Crystal; Space group; System; Functional; Result
orthorhombic Pd3Cu3In2; #47; Ge_In, 1 in 8; GGA-PBEsol; electronic DOS in a window of about ±0.4 eV centered on the Fermi energy 0.335 states/eV per atom
monoclinic Mg3Zn8Ga; #8; Va_Zn^{0} (site 2 of 6), 36-atom cell; r²SCAN; "mean radial displacement of the defect's first coordination shell (positive outward) -0.127 Å; largest host-atom relaxation distance 0.167 Å"
trigonal Y3PSe2; #164; -; GGA-PBEsol; lowest ω_opt(Γ) (< 0 if imaginary) 102.0 cm^-1
V16ON; Cmmm; -; r²SCAN; average distance between N and its 6 nearest neighbours 1.989 Å